First-principles data

gaseous PdCl2(cod), cod: 1,5-cyclooctadiene / PBE0-D3(BJ) / d_Pd-Cl (central atom-ligand bond) 2.277 angstrom / shortest Pd-C bond in the coordination sphere of the central atom 2.180 angstrom / largest Pd-C separation between central Pd and a ligand C 2.201 angstrom / intrinsic atomic orbital (IAO) charge of the central Pd atom 0.79 e / Bader charge of the central Pd atom 0.63 e
gaseous PdCl⁺, triplet, cation of: palladium monochloride / ωB97X-D3(BJ) / R_Pd–Cl 2.175 angstrom